- ordered Si0.5Ge0.5 in P3m1, under biaxial strain of +1.5% in the (0001) plane: PET-MAD-S 1.6 (machine-learned potential) energy relative to the unstrained cell 5.288 meV/atom, mean in-plane stress, positive in tension 2.577 GPa
- Al3 As5 B2 in R3m, (10-10) biaxial strain, ε∥ = +2.4%, ε⊥ = 0: r2SCAN energy relative to the unstrained cell 15.04 meV/atom, mean in-plane stress, positive in tension 4.952 GPa
- Mg1 N1 O1 Sc1 in P4/mmm, ε = +2.4% along [001], all other strain components zero: LDA energy relative to the unstrained cell 6.175 meV/atom, uniaxial stress, positive in tension 8.079 GPa
- P2Se in P21/m, -0.75% biaxial strain in the (001) plane: LDA energy relative to the unstrained cell 1.194 meV/atom, mean in-plane stress, positive in tension -1.153 GPa
- calcium telluride in P63/mmc, uniaxial strain ∥ [1-100]: +0.5%: vdW-DF3-opt1 energy relative to the unstrained cell 0.131 meV/atom, uniaxial stress, positive in tension 0.269 GPa
- Ba2Ta2O7 in Imma, +2.4% shear strain between [001] and [010]: PBEsol energy relative to the unstrained cell 2.571 meV/atom, shear stress 2.347 GPa
- tellurium disulfide in R-3m, uniaxial strain ∥ [11-20]: +2.4%: PET-OMat-S+D3(BJ) (machine-learned potential) energy relative to the unstrained cell 2.790 meV/atom, uniaxial stress, positive in tension 1.504 GPa
- Br4 Cl2 Cs1 Li1 Sn1 in C2, under biaxial strain of -3% in the (001) plane: WC energy relative to the unstrained cell 4.162 meV/atom, mean in-plane stress, positive in tension -0.670 GPa